Calculated properties

Crystal	Space group	Case	Functional	Remark	Result
Ti(OH)3-NHTi(OH)3 + H2O reaction (aq, Ti–N cleavage, cluster model of oxidized Ti nitride surface)	-	3 further explicit waters, in pure water, hydrolysis	r2SCAN-D4/SMD//B3LYP-D4	this method missed its lab check; the change with temperature is unreliable; the metal has fewer neighbors than in many solids, so may react far more easily than its film; the metal may hold too few waters; ωB97M-V's barriers on metals are below measured ones; forms with a further bridge, which can be much lower, were left out	log10 of the Eyring rate per bond in s⁻¹ (80 °C, in pure water) 10.5; log10 of the Eyring rate per bond in s⁻¹ (160 °C, in pure water) 11.2
gaseous SiHFCl	-	name: chlorofluorosilyl radical	ωB97M-V//ωB97X-D3(BJ)	-	change in the cation's energy on relaxing from the neutral's geometry -1.22 eV; change in the anion's energy on relaxing from the neutral's geometry -0.80 eV
Zn–Re pair (neutral atoms, isolated)	-	lowest electronic state found, relative to the separate atoms	scalar-relativistic CCSD(T)	not checked against measurements; lacks spin-orbit coupling, which matters here; less sure, as one determinant describes the pair poorly	interaction energy (1.4 Å apart) 29.37 eV; interaction energy (1.5 Å apart) 19.67 eV
Ir	Fm-3m	P trapped at a vacancy, P next to 12 Ir, including the vacancy's formation, P taken from PH3 with release of H2	RPBE on rescaled r2SCAN geometries	not checked against measurements	solution energy (without zero-point energy) 1.28 eV; solution energy (with zero-point energy from r2SCAN) 1.08 eV
polar orthorhombic (Pca21) HfO2 with Si on 6.25% of the cation sites and uncompensated vacancies on 3.12% of the O sites	-	stress-free, one quasi-random Hf30Si2O62 cell	HSE	not checked against measurements	mean static permittivity (at fixed strain) 21.6; mean optical permittivity 4.62; static permittivity along the long axis a (at fixed strain) 18.5; static permittivity along b (at fixed strain) 23.4; static permittivity along the polar axis c (at fixed strain) 22.9
the gas-phase dissociation RuCpEt(CO)2⁻ → RuEt(CO)2⁻ + Cp	-	-	ωB97M-V//ωB97X-D3(BJ)	not checked against measurements	dissociation energy at 0 K 2.33 eV
gaseous Ga(SiH3)	-	name: (silyl)gallium	ωB97M-V//ωB97X-D3(BJ)	not checked against measurements	vertical ionization energy 7.70 eV; adiabatic ionization energy 7.39 eV; vertical electron affinity 0.49 eV; adiabatic electron affinity 0.58 eV; anion vertical detachment energy 0.62 eV
monoclinic ZrO2	P21/c	Re on Zr's site, in its lowest form at each charge	HSE	the supercell may bias an open shell's anisotropy; not checked against measurements	slope of the formation energy with tensile biaxial strain in the (001) plane (charge 0) 78 meV/%; slope of the formation energy with tensile strain under uniaxial stress along [100] (charge 0) -1 meV/%
MoO(NH3)(OH)* dissociation to MoO(NH2)(OH)* and H* on the Mo/N termination of β-Mo2N(001)	-	-	optB88-vdW//rev-vdW-DF2	the same calculation in rev-vdW-DF2 missed its lab check; the barrier may be too low, as DFT didn't follow the whole path	activation barrier from the adsorbed reactant 1.13 eV
the reaction CH3O* → CH3* + O* on Al/Rh-terminated RhAl(110)	-	-	harmonic transition-state theory on optB88-vdW//rev-vdW-DF2	the same calculation in rev-vdW-DF2 missed its lab check on barriers	log10 of the forward rate constant in s⁻¹ (200 °C) 0.0; log10 of the forward rate constant in s⁻¹ (300 °C) 2.3; log10 of the forward rate constant in s⁻¹ (400 °C) 3.9; log10 of the backward rate constant in s⁻¹ (300 °C, per site at unit coverages) -0.9
bare Co(0001)	-	F atom (bonded to 3 Co of the surface; one of 2 alike) of reacted SF6 (split into F4S (on Co) and 2 × F (on Co)), coverage 1.19 per nm²	r2SCAN+rVV10	other products may be lower	shortest bond length F-Co (to the surface) 2.05 Å; longest bond length F-Co (to the surface) 2.06 Å; height above the adsorbate-free surface's top heavy atom 1.5 Å
am-SiO2 with a surface OH concentration of 4.1 per nm²	-	Mg atom (bonded to 4 O of the surface) of the adsorbed product of the step O-H* + O-Mg(C5H5)* → (O)2Mg* + CpH (earlier: MgCp2 binds at O-H and loses Cp as CpH), coverage 0.69 per nm²	r2SCAN+rVV10	one small patch, and a learned potential made the glass; the surface is metastable, as it has a lower form; the product may have lower forms	shortest bond length Mg-O (to the surface) 1.85 Å; longest bond length Mg-O (to the surface) 2.36 Å; height above the adsorbate-free surface's top heavy atom -0.6 Å
inward hopping of B atoms at the Al-terminated (001) facet of θ-CuAl2	-	1.4 B atoms/nm², from its most stable site up to 2.15 Å deep to that 2.15 to 4.3 Å deep	r2SCAN+rVV10 on rescaled rev-vdW-DF2 geometries	not checked against measurements	overall barrier (without zero-point energy) 0.38 eV
free-standing HfO2(111) (cubic P-43m parent phase, thickness of 5 cation layers)	-	with 2 × (O replaced by 2 F) on each face per 44 Å² cell	LDA on r2SCAN+rVV10 geometries	not checked against measurements; the film left that phase as it relaxed, and what it became depends on the search; the bare film was held to its symmetry	energy change from the bare film (per O replaced by 2 F, taking up HF and giving off H2O, negative if favorable) -2.254 eV
adlayer of Br* on ScSi(010) (Sc/Si termination, c < a < b)	-	1.16 nm² cell	optB88-vdW//rev-vdW-DF2	not checked against measurements; the surface itself rearranges; at best metastable in rev-vdW-DF2; the program warned about an electronic state	mean formation energy per adsorbate (10.3 per nm², against Br2(g)) -2.03 eV
wurtzite GaN with Dy on 33.3% of the cation sites	-	stress-free, one quasi-random Ga32Dy16N48 cell	DFT-LDA	not checked against measurements	static permittivity perpendicular to c (at fixed strain) 11.68; static permittivity along c (at fixed strain) 14.72
aqueous acid attack by H3O⁺ on cluster-modeled low-k organosilicate (SiF3-CH3) with hydrolytic Si-C bond rupture	-	6 further explicit waters, etchant at 1 mol/L, associative path	B3LYP-D4/C-PCM	this method missed its lab check; probably too high, as the hydronium must stay beside the bond	Gibbs energy rise at 25 °C (between the two points that set ωB97M-V's barrier) 161.2 kJ/mol
face-centered cubic Ir(100) coated with a thin melt-quenched TiN film	-	layer of 44 atoms per nm², mean of 2 samples, 118 Å² surface cell	LAK + Boltzmann transport	the same calculation in r2SCAN missed its lab check; a learned potential made the layer; so thin a layer can crystallize, which makes the result depend on the cell	diffuseness 1 - p of electron scattering (share of drift momentum lost, 0 if specular) 0.687; added resistivity times thickness per surface of a thick film 5.16 μΩ cm nm
amorphous Al3O3N	-	reaction Al-N + H2O → Al-OH + H-N of one molecule with one Al-N bond, at one 1.87 Å bond picked for a low transition state, with the attacked Al bonded to 3 O and 1 N, and the leaving N to 4 Al at angles of 87°, 116° and 129° to the bond	PBE0-D3(BJ) on r2SCAN+rVV10 geometries	a learned potential made the glass	calculated gap of the cell at Γ (before the molecule comes) 5.61 eV; calculated gap of the cell at Γ (with the molecule beside it, before it reacts) 5.54 eV
amorphous In-Zn-O with In:Zn = 1:1	-	Zn atom (bonded to 4 O; 2.01 Å from the defect) at an O vacancy (charge +2; the missing O was bonded to 1 In and 3 Zn; nearest metals Zn at 2.0 Å, Zn at 2.2 Å, Zn at 2.5 Å, In at 2.6 Å and Zn at 3.4 Å)	r²SCAN	such values missed their lab check; a learned potential made the glass	quadrupole coupling C_Q of ⁶⁷Zn -21.0 MHz; field-gradient asymmetry η 0.22
gas-phase reaction Ta(CH3)3Cl2 → Ta(CH2)(CH3)Cl2 + CH4	-	-	r2SCAN-D4//PBE0-D3(BJ)	not checked against measurements	reaction enthalpy at 298 K 63.1 kJ/mol
hexagonal ZnO (P63mc) in which Mg substitutes for 1.39% of the Zn (dopant concentration 5.9×10²⁰ cm⁻³)	-	periodic array of neutral dopants, at the undoped r2SCAN lattice, site symmetry 3m	r²SCAN	not checked against measurements	mean nearest-neighbor distance of Mg 1.958 Å; shortest nearest-neighbor distance of Mg 1.956 Å; longest nearest-neighbor distance of Mg 1.964 Å; displacement of Mg from the lattice site 0.01 Å; mean nearest-neighbor distance of the replaced atom in the undoped host 1.973 Å
bare Cu(111)	-	tricarbonyl(trimethylenemethane)ruthenium adsorbed on a full inhibitor layer of iodoethane (bound by EtI → C2H5* + I*; 2.7 per nm²), less one molecule per cell,, 1.48 nm² cell	transition-state theory on r2SCAN+rVV10	not checked against measurements; with estimated vibrations	Arrhenius activation energy of molecular desorption (250 °C) 0.67 eV; log10 of the prefactor of molecular desorption in s⁻¹ (250 °C) 17.6; log10 of the rate constant of molecular desorption in s⁻¹ (150 °C) 9.6; log10 of the rate constant of molecular desorption in s⁻¹ (250 °C) 11.1; log10 of the rate constant of molecular desorption in s⁻¹ (350 °C) 12.1
cubic In2O3	-	S on the O site, charge +1, spin 1/2, about C1 symmetry, nucleus: In with 5 O at 2.08 to 2.34 Å and 1 S at 2.36 Å, 2.36 Å from the atom with the most spin	PBEsol on HSE06 geometries	this charge is never the stable one	quadrupole coupling eQVzz/h of ¹¹⁵In -200 MHz; net spin on the atom (in its Voronoi cell) 0.001 electrons